When In4P2AsSb (space group Amm2) is calculated with DFT (PBE), the formation energy is -0.2 eV/atom.
When SnGe2Te3 (space group P4/mmm) is calculated with DFT (PBEsol), the formation energy is -0.1 eV/atom.
When TlGeI3 (space group R3m) is calculated with r2SCAN meta-GGA, the formation energy is -0.6 eV/atom.
We ran DFT (PBEsol) on CoCrB2 (space group Pmn2_1) and found that its formation energy is -0.5 eV/atom.
We ran DFT (PBEsol) on BiTiSr2O6 (space group Fm-3m) and found that its formation energy is -2.5 eV/atom.
We ran LAK on NbTaCSi (space group R3m) (remark: doubtful: it includes the strain energy of another functional's geometry) and found that its formation energy is -0.4 eV/atom.
We ran DFT (PBE) on LiV2O4 (space group Fd-3m) (started as Imma) and found that its formation energy is -2.3 eV/atom.
When CuPtNi (space group P3m1) is calculated with PET-OMat-S (machine-learned potential), the formation energy is 0.0 eV/atom.
When Fe2Re (space group P63/mmc) is calculated with SevenNet-l3i5 (machine-learned potential), the formation energy is -0.1 eV/atom.
When TaScO4 (space group P-4m2) is calculated with DFT-LDA (remark: doubtful: it includes the strain energy of another functional's geometry), the formation energy is -3.4 eV/atom.
When TaTiSn2O6 (space group P4/mmm) is calculated with MACE-MPA-0 (machine-learned potential), the formation energy is -2.3 eV/atom.
We ran DFT-LDA on NbLi3S4 (space group P-43m) and found that its formation energy is -1.2 eV/atom.